Compound  Symmetry  Functional  Result
Mg5Al9  R-3m  r²SCAN  resistivity times mean free path along worst axis 13.0 ×10⁻¹⁶ Ω m²
Sc$_{6}$NbAl$_{3}$  P2$_{1}$/m, no. 11  r²SCAN  resistivity times mean free path along worst axis 47.5 ×10⁻¹⁶ Ω m²; spin polarisation of current 6 %